Calculated properties

Task: estimate the DFT-r2SCAN result for Ba4AuAg2 (C2/m, #12).
Answer: shortest interatomic distance d_min 2.920 Å

Task: estimate the DFT-r2SCAN result for Sc2Zr3Ni2 (C2/m).
Answer: shortest interatomic distance d_min 2.576 Å

Q: What does DFT-r2SCAN give for Ru2Rh3Pt4 (C2/m, #12)?
A: The shortest interatomic distance d_min is 2.629 Å.

Q: What does DFT-PBEsol give for ordered In0.6Al0.4P (C2/m, #12)?
A: The shortest interatomic distance d_min is 2.523 Å.

Task: estimate the DFT-r2SCAN result for the HgTlCl(100) surface (P4/nmm, #129) (8.7 Å thick film).
Answer: shortest interatomic distance d_min 2.850 Å

Task: estimate the DFT-PBEsol result for CrCo5 (C2/m, #12) (remark: doubtful).
Answer: shortest interatomic distance d_min 2.434 Å

Q: What does DFT-HSE06 give for Ba3Sc2Bi4 (C2/m)?
A: The shortest interatomic distance d_min is 2.795 Å.

Task: estimate the DFT-HSE06 result for SrCuBiSe3 (P2_1/m, #11).
Answer: shortest interatomic distance d_min 2.496 Å